Within MACE-MPA-0 (machine-learned potential), Nb4Al3C6 (P63/mmc) is found to have a bulk modulus B of 257 GPa.
Within MACE-MPA-0 (machine-learned potential), Al2CuNi (P4/mmm) ((100) in-plane biaxial strain of +0.5%) is found to have an atomic volume of 12.5 Å³/atom.
Within DFT (PBEsol), a freestanding sheet of BiGaS3 is found to have an ionisation energy of 6.03 eV.
Within PET-OMat-S (machine-learned potential), AuCu5Sn6 (C2/m) ((010) in-plane biaxial strain of +1.5%) is found to have a strain energy Es of 3.026 meV/atom and an average in-plane stress (tensile positive) of 1.488 GPa.
Within DFT (PBEsol), N2SrTi (P4/nmm) (at 5 GPa) (remark: doubtful) is found to have a me* of 0.20 mₑ.
ZrTaNbN3 (Imm2) (-0.5% uniaxial strain along [100]) was studied in PET-OMat-S (machine-learned potential), where its strain energy Es equals 0.245 meV/atom and its uniaxial stress (tension positive) equals -1.327 GPa.
Within DFT (PBEsol), InGa5N4As2 (Cm) (+3% uniaxial strain along [010], other dimensions held) is found to have a nearest-neighbor distance averaged over all atoms of 2.071 angstrom, a shortest Ga nearest-neighbour distance of 1.940 angstrom and a first-shell Ga bond distance (max.) of 2.115 angstrom.
Within DFT (PBEsol), CrN2W (P-62m) is found to have a spin polarization ratio near the Fermi energy of 31.32 % and a maximum site-projected spin moment of 1.460 Bohr magnetons.